| compound | symmetry | system | theory | remark | Ga 2p binding-energy shift from the defect-free crystal in the initial-state approximation (average of 12 atoms 4.0 Å from the defect center) [eV] |
|---|---|---|---|---|---|
| zinc-blende GaAs | F-43m | Os on Ga's site, charge +1 | r²SCAN | such values missed their lab check, which had only other elements; one k-point can split like atoms by about 0.3 eV | 0.21 |